Calculated properties

crystal & symmetry & system & theory & remark & result & measured \\
\hline
orthorhombic Bi2Se3 & Pnma & - & rVV10 & - & highest phonon frequency at q = 0 for the cell used in the calculation 173.4 cm⁻¹ & - \\
GeO & P213 & - & DFT-HSE06 & - & highest phonon frequency at q = 0 for the cell used in the calculation 468.8 cm⁻¹ & - \\
CuAgCdSiS2Te2 & C2 & - & DFT (LDA) & - & highest phonon frequency at q = 0 for the cell used in the calculation 444.8 cm⁻¹ & - \\
monoclinic Sr2MnMgO2Se2 & Cm & - & DFT-HSE06 & - & highest phonon frequency at q = 0 for the cell used in the calculation 648.4 cm⁻¹; highest spin moment of any atom 4.036 μ_B & - \\
rhombohedral BaSrI3Cl & R3m & - & SevenNet-l3i5 (machine-learned potential) & - & highest phonon frequency at q = 0 for the cell used in the calculation 127.7 cm⁻¹ & - \\
monoclinic Sc3Al3PNO6 & Cm & - & MACE-MPA-0 (machine-learned potential) & - & highest phonon frequency at q = 0 for the cell used in the calculation 626.4 cm⁻¹ & - \\
Cu2ZnSiSe2Te2 & Fmm2 & - & DFT-HSE06 & - & highest phonon frequency at q = 0 for the cell used in the calculation 389.5 cm⁻¹ & - \\
MnO & Cmc21 & -3% biaxial strain in the (001) plane, other dimensions held & DFT-PBEsol & doubtful: it relaxed to a cell whose proportions differ from the given one's by over 8% & highest phonon frequency at q = 0 for the cell used in the calculation 547.2 cm⁻¹; highest spin moment of any atom 3.561 μ_B; E_strained − E_unstrained 14.88 meV atom⁻¹; mean in-plane normal stress in the tension-positive convention -6.951 GPa & unstrained MnO (rock-salt, Fm-3m): ordered moment 4.7 μB (for Mn) \\
orthorhombic MnSe (manganese(II) selenide) & Pmc21 & in the MnS lattice & DFT-r2SCAN & - & highest phonon frequency at q = 0 for the cell used in the calculation 288.5 cm⁻¹; highest spin moment of any atom 4.157 μ_B & - \\
HgIn2Te2Se2 & P2 & - & DFT-HSE06 & - & highest phonon frequency at q = 0 for the cell used in the calculation 203.9 cm⁻¹; E_mix (ref. HgIn2Se4 and HgIn2Te4, both P-42m) 6.275 meV atom⁻¹ & - \\
orthorhombic Zr2Cu4Si3Ge & Amm2 & - & DFT-r2SCAN & - & highest phonon frequency at q = 0 for the cell used in the calculation 518.8 cm⁻¹; E_mix (ref. ZrCu2Si2 and ZrCu2Ge2, both I4/mmm) 2.378 meV atom⁻¹ & - \\
VPd3 & Pm-3m & - & SevenNet-0 (machine-learned potential) & - & highest phonon frequency at q = 0 for the cell used in the calculation 226.9 cm⁻¹ & - \\
triclinic Nb2O2I3Br & P1 & - & r²SCAN+D3(BJ) & - & highest phonon frequency at q = 0 for the cell used in the calculation 480.6 cm⁻¹; E_mix (ref. NbOBr2 and NbOI2, both C2) -0.930 meV atom⁻¹ & - \\
rhombohedral Rb2LuGaCl6 & R-3 & - & DFT-HSE06 & - & highest phonon frequency at q = 0 for the cell used in the calculation 270.4 cm⁻¹ & - \\
orthorhombic BaMgN12 & F222 & - & MACE-MPA-0+D3(BJ) (machine-learned potential) & - & highest phonon frequency at q = 0 for the cell used in the calculation 2197 cm⁻¹ & - \\
monoclinic Mg4BiSbN6 & Cm & - & DFT-r2SCAN & - & highest phonon frequency at q = 0 for the cell used in the calculation 717.0 cm⁻¹; E_mix (ref. Mg2SbN3 and Mg2BiN3, both Cmc21) 2.333 meV atom⁻¹ & - \\
Sr2SbAs5 & Cm & - & DFT-r2SCAN & - & highest phonon frequency at q = 0 for the cell used in the calculation 239.8 cm⁻¹; E_mix (ref. SrSb3 and SrAs3, both C2/m) 5.418 meV atom⁻¹ & - \\
monoclinic ZrBiSe & C2/m & - & PET-OMAD-S (machine-learned potential) & - & highest phonon frequency at q = 0 for the cell used in the calculation 217.4 cm⁻¹ & - \\
monoclinic Sc3Br2ClI6 & Cm & - & DFT (LDA) & - & highest phonon frequency at q = 0 for the cell used in the calculation 436.2 cm⁻¹ & - \\
tetragonal Ga4Ge2TeSe & I-4 & - & DFT (LDA) & - & highest phonon frequency at q = 0 for the cell used in the calculation 294.2 cm⁻¹ & - \\
monoclinic HfTeHBr & Cm & - & rVV10 & - & highest phonon frequency at q = 0 for the cell used in the calculation 1050 cm⁻¹ & - \\
monoclinic Sn3Si2Ge & Cm & - & GFN1-xTB (tight binding) & - & highest phonon frequency at q = 0 for the cell used in the calculation 395.0 cm⁻¹; E_mix (ref. SnGe and SnSi, both Imm2) -57.20 meV atom⁻¹ & - \\
monoclinic RbFeSe2 & C2/c & (010)-plane biaxial strain: +1.6% & DFT-PBEsol & - & highest phonon frequency at q = 0 for the cell used in the calculation 302.1 cm⁻¹; highest spin moment of any atom 2.803 μ_B; E_strained − E_unstrained 2.403 meV atom⁻¹; mean in-plane normal stress in the tension-positive convention 0.840 GPa & unstrained RbFeSe2 (C2/c): ordered moment 2.66 μB (for Fe, moment perpendicular to chain) \\
tetragonal MgSc3Fe2 & P4/mmm & - & DFT-PBEsol & - & highest phonon frequency at q = 0 for the cell used in the calculation 299.6 cm⁻¹ & - \\
SiGe3O8 & P1 & - & DFT-HSE06 & - & highest phonon frequency at q = 0 for the cell used in the calculation 1087 cm⁻¹; E_mix (ref. GeO2 and SiO2, both Ama2) 5.841 meV atom⁻¹ & - \\
triclinic In2TeS & P1 & - & r²SCAN+D3(BJ) & - & highest phonon frequency at q = 0 for the cell used in the calculation 265.8 cm⁻¹ & - \\
rhombohedral La2CoNiO6 & R-3 & - & MACE-MPA-0 (machine-learned potential) & - & highest phonon frequency at q = 0 for the cell used in the calculation 384.0 cm⁻¹; E_mix (ref. LaNiO3 and LaCoO3, both R-3c) -24.27 meV atom⁻¹ & - \\
tetragonal MgInI2Cl & P4/mmm & - & vdW-DF & - & highest phonon frequency at q = 0 for the cell used in the calculation 321.1 cm⁻¹ & - \\
tetragonal Ba4Ca2HfO8 & I4/mmm & - & DFT-HSE06 & - & highest phonon frequency at q = 0 for the cell used in the calculation 584.1 cm⁻¹ & - \\
Rb2Zn2OSe2 & C2/m & - & DFT-HSE06 & - & highest phonon frequency at q = 0 for the cell used in the calculation 650.1 cm⁻¹ & - \\
Zr3TiAg4In4 & P-43m & - & DFT-r2SCAN & - & highest phonon frequency at q = 0 for the cell used in the calculation 202.3 cm⁻¹; E_mix (ref. ZrAgIn and TiAgIn, both F-43m) 7.184 meV atom⁻¹ & - \\
Na3Sr2CaAsSb2 & Amm2 & - & DFT-HSE06 & - & highest phonon frequency at q = 0 for the cell used in the calculation 211.5 cm⁻¹; E_mix (ref. Na3Sr3AsSb2 and Na3Ca3AsSb2, both P-62m) 1.359 meV atom⁻¹ & - \\